Simulation summary

compound  system  method  electronic density of states near the Fermi level (within about 0.2 eV) [states/eV per atom]  average Fermi velocity [10⁵ m/s]
B1 niobium carbide  +1.6% biaxial strain in the (001) plane, other dimensions held  PBE+SOC  0.374  7.891